[DFT-r2SCAN] AlN, Hf_Al: QTAIM charge of the Hf atom with the defect in the +1 charge state = 2.34 e
[DFT-r2SCAN] BN (space group F-43m), Hf on B's site: QTAIM charge of the Hf atom with the defect in the +1 charge state = 2.28 e
[r2SCAN+rVV10] amorphous HfO2 surface with an F coverage of 6.7 nm⁻², top Hf atom (originally bonded to 5 F and 1 O) carrying 4 Br (the surface has 4 F fewer), 1.19 nm² supercell (remark: a state may be metastable; one patch of a glass that a learned potential made; the surface is metastable, as it has a lower form): Bader charge of the Hf atom = 2.58 e, Σq_Bader over the ligands = -2.51 e, outward atomic displacement of Hf = 0.39 angstrom, shortest Hf–surface bond length = 1.97 angstrom, number of bonds still linking the Hf atom to the surface = 3
[DFT-r2SCAN] ordered Ge0.25Si0.75 (space group P-4m2, #115), Hf_Si, ordered alloy, 2g site coordinated by 2 Si and 2 Ge, mean distance 2.38 Å (remark: may be far off, from a poor partition): QTAIM charge of the Hf atom with the defect in the 0 charge state = 1.54 e
[r2SCAN+rVV10] bare (-111) surface of monoclinic HfO2, top Hf atom (originally bonded to 6 O) carrying 1 acac (the surface has 1 H on its O atoms), 1.31 nm² supercell: Bader charge of the Hf atom = 2.78 e, Σq_Bader over the ligands = -0.71 e, outward atomic displacement of Hf = 0.11 angstrom, shortest Hf–surface bond length = 2.11 angstrom, number of bonds still linking the Hf atom to the surface = 6
[DFT-r2SCAN] polar orthorhombic ZrO2, Hf_Zr: QTAIM charge of the Hf atom with the defect in the +2 charge state = 2.71 e, QTAIM charge of the Hf atom with the defect in the 0 charge state = 2.73 e
[r2SCAN+rVV10] a-HfF4, top Hf atom (originally bonded to 6 F) carrying 3 acac (the surface has 3 F fewer), 1.39 nm² supercell (remark: a state may be metastable; crowded by its periodic images; includes a rearrangement of the surface; one site of one small amorphous model): Bader charge of the Hf atom = 2.85 e, Σq_Bader over the ligands = -1.80 e, outward atomic displacement of Hf = 0.59 angstrom, shortest Hf–surface bond length = 2.13 angstrom, number of bonds still linking the Hf atom to the surface = 3
[r2SCAN+rVV10] HfF4(100), top Hf atom (originally bonded to 6 F) carrying 2 CH3 (the surface has 2 F fewer), 1.52 nm² supercell: Bader charge of the Hf atom = 2.65 e, Σq_Bader over the ligands = -1.04 e, outward atomic displacement of Hf = 0.15 angstrom, shortest Hf–surface bond length = 2.14 angstrom, number of bonds still linking the Hf atom to the surface = 5